## Mo (space group Im-3m), free-standing 1.1 nm thick (100) film, 7 atomic layers thick, top surface covered by an ordered fluorine overlayer at 10.1 atoms nm⁻²
PBEsol on rescaled r2SCAN geometries results
remark: not checked against measurements
energy of adsorption per fluorine atom from 1/2 F<sub>2</sub>, negative when bound, neglecting zero-point vibrations: -4.33 eV

## bare Cu(111), reaction TaCl5 → TaCl4* + Cl* at a full inhibitor layer of butanethiol (bound by BuSH → C4H9S* + ½ H2; 6.1 per nm²), less one molecule per cell,, 1.48 nm² cell
optB88-vdW//r2SCAN+rVV10 results
remark: not checked against measurements
saddle-point energy relative to the isolated reactants: 0.35 eV
activation barrier relative to the adsorbed state: 1.25 eV
shift of the transition-state energy by the inhibitor, inhibited less uninhibited surface, each at its best site: 1.12 eV
reaction energy to the adsorbed products, relative to the separated reactants: 0.20 eV

## breakdown of Si(CH<sub>3</sub>)<sub>3</sub> already adsorbed on iridium (111) into Si(CH<sub>3</sub>)<sub>2</sub>* and CH<sub>3</sub>*
harmonic transition-state theory on optB88-vdW//rev-vdW-DF2 results
remark: the same calculation in rev-vdW-DF2 missed its lab check on barriers
log10(k<sub>f</sub>/s⁻¹) at 200 °C: 8.6
log10(k<sub>f</sub>/s⁻¹) at 300 °C: 9.3
log10(k<sub>f</sub>/s⁻¹) at 400 °C: 9.8
log10 k<sub>b</sub> (s⁻¹ per site, unit coverages) at 300 °C: 4.7

## gas-phase dissociative electron attachment e⁻ + SiCl3(dmp) → SiCl2(dmp)⁻ (as loosely held pieces) + Cl, dmp: 3-dimethylaminopropyl
r2SCAN-D4//ωB97X-D3(BJ) results
remark: not checked against measurements
thermochemical threshold E<sub>th</sub>(0 K): 2.72 eV

## amorphous InGaO_x with In/Ga = 3/1 (atomic ratio)
HSE06 results
remark: a learned potential made the glass; this method's gaps are too narrow, to judge by measurements; larger cells give narrower gaps
theoretical band gap counting localized tail states as band states: 2.27 eV

## dissociative electron attachment to gas-phase InOI yielding InI⁻ + O
PBE0-D3(BJ)//ωB97X-D3(BJ) results
remark: not checked against measurements
thermochemical threshold E<sub>th</sub>(0 K): 1.49 eV

## gas-phase dissociative attachment (e + Ga(NCO)<sub>2</sub> → NCO + Ga(NCO)⁻)
r2SCAN-D4//ωB97X-D3(BJ) results
remark: not checked against measurements
thermochemical threshold E<sub>th</sub>(0 K): 1.73 eV

## ionizing electron–Pb(OH)<sub>3</sub> collision producing Pb(OH)<sub>2</sub> + OH⁺ + 2e in the gas phase
CCSD(T)//ωB97X-D3(BJ) results
remark: not checked against measurements
thermochemical threshold E<sub>th</sub>(0 K): 13.77 eV